DFT results

| formula | symmetry | system | method | remark | ΔE_sub [eV] |
|---|---|---|---|---|---|
| ordered Ge0.375Si0.625 | R3m | Al_Ge defect (site 2 of 3), 1 in 12 | WC | doubtful: it includes the strain energy of another functional's geometry | 0.72 |
| schafarzikite-type ZnSb2O4 | - | Cu_Zn defect, 1 in 4 | r2SCAN+rVV10 | - | 2.00 |
| LaBC | I4mm | Lu_La defect, 1 in 8 | r2SCAN | - | -0.17 |
| Si5CGe4 | R3m | Bi_Si defect (site 2 of 5), 1 in 15 | PBEsol | - | 1.45 |
| Si4CGe3 | Amm2 | P_C defect, 1 in 4 | PBE | - | -2.70 |
| titanium zirconium nitride Ti2ZrN3 | I4/mmm | Nb_Ti defect, 1 in 10 | PET-OMAD-S (machine-learned potential) | - | 1.31 |
| Sn3TiS7Se | Cm | Al_Sn defect (next to 6 S), 1 in 6 | revTPSS | doubtful: it includes the strain energy of another functional's geometry | -0.69 |
| ordered In0.5Al1.5O3 | R3 | Ge_Al defect (site 1 of 3), 1 in 12 | PET-OMAD-S (machine-learned potential) | - | 4.65 |
| vanadium molybdenum nitride VMo3N4 | P-3m1 | Mn_V defect, 1 in 4 | PET-OMat-S (machine-learned potential) | - | 1.64 |
| CdZnSSe | R3m | B dopant on a Zn site (next to 4 S), site fraction 1/8 | PBE+D4 | doubtful: it includes the strain energy of another functional's geometry | 3.23 |
| B2 RuAl | Pm-3m | Si substituting for Al, 1 in 16 | SevenNet-l3i5 (machine-learned potential) | - | -0.42 |
| Mg2PdAg | P4/mmm | Pb substituting for Ag, 1 in 8 | r2SCAN | - | 0.32 |
| C2As2Te | P-3m1 | Se_Te defect, 1 in 7 | PBE+D3(BJ) | doubtful | -0.20 |
| galena (PbS) | - | Cl_S defect, 1 in 16 | PBE | - | -0.21 |
| GeSi5N8 | I-4 | Ga substituting for Si (site 1 of 2), 1 in 10 | PBE+D3(BJ) | doubtful: it includes the strain energy of another functional's geometry | 3.07 |
| ordered Ge0.5Si0.5O2 | I-4 | In_Si defect, 1 in 5 | PBE | doubtful | 6.59 |